Computed values

At the r²SCAN+rVV10 level, the reaction [C4H9N]H* + HfCp(NMe2)3 → [C4H9N]Hf(C5H5)(NMe2)2* + HNMe2 (HfCp(NMe2)3 = (cyclopentadienyl)tris(dimethylamido)hafnium) at a full inhibitor layer of butylamine (bound by BuNH2 → C4H10N* + ½ H2; 2.5 per nm²) on clean Ru(0001) surface (surface cell area 1.57 nm²) (remark: an unconfirmed saddle) shows a shorter of the two reacting H-N distances at the TS of 1.04 Å, a reacting H-N distance at the transition state (longer of two) of 1.85 Å, a shorter of the two reacting Hf-N distances at the TS of 2.35 Å and a reacting Hf-N distance at the transition state (longer of two) of 3.16 Å.
According to r²SCAN+rVV10, the reaction O-H* + SiH2(NEt2)2 → O-SiH2(NEt2)* + HNEt2 (SiH2(NEt2)2 = bis(diethylamino)silane) at a full inhibitor layer of (dimethylamino)trimethylsilane (bound by SiMe3(NMe2) + H* → SiC3H9* + C2H7N; 2.8 per nm²), less one molecule per cell, on amorphous SiO2 film surface with an areal OH density of 4.1/nm² (surface cell area 1.45 nm²) (remark: one patch of a glass that a learned potential made; the slab has a lower form) has a d(H–N) of the reacting pair at the TS of 1.09 Å, a d(Si–O) of the reacting pair at the TS of 2.48 Å, a d(O–H) of the reacting pair at the TS of 1.51 Å and a d(Si–N) of the reacting pair at the TS of 1.88 Å.
According to r²SCAN+rVV10, the reaction O-H* + HfCp(NMe2)3 → O-Hf(C5H5)(NMe2)2* + HNMe2 (HfCp(NMe2)3 = (cyclopentadienyl)tris(dimethylamido)hafnium) at a full inhibitor layer of 3-hexyne (bound by hexyne + H* → C6H11*; 2.5 per nm²), less one molecule per cell, on amorphous HfO2 film surface with an areal OH density of 6.7/nm² (surface cell area 1.19 nm²) (remark: one patch of a glass that a learned potential made) has a d(H–N) of the reacting pair at the TS of 1.34 Å, a d(Hf–O) of the reacting pair at the TS of 3.78 Å, a d(O–H) of the reacting pair at the TS of 1.19 Å and a d(Hf–N) of the reacting pair at the TS of 2.19 Å.
At the r²SCAN+rVV10 level, the reaction N-H* + HfCp(NMe2)3 → N-Hf(C5H5)(NMe2)2* + HNMe2 (HfCp(NMe2)3 = (cyclopentadienyl)tris(dimethylamido)hafnium) at a full inhibitor layer of acetic acid (bound by AcOH + NH2* → C2H3O2* + NH3; 4.3 per nm²), less one molecule per cell, on amorphous Si3N4 surface with 4.3 NH2 nm⁻² and 4.3 NH nm⁻² (surface cell area 1.16 nm²) (remark: one patch of a glass that a learned potential made; the slab has a lower form) shows a shorter of the two reacting H-N distances at the TS of 1.18 Å, a reacting H-N distance at the transition state (longer of two) of 1.54 Å, a shorter of the two reacting Hf-N distances at the TS of 2.21 Å and a reacting Hf-N distance at the transition state (longer of two) of 3.72 Å.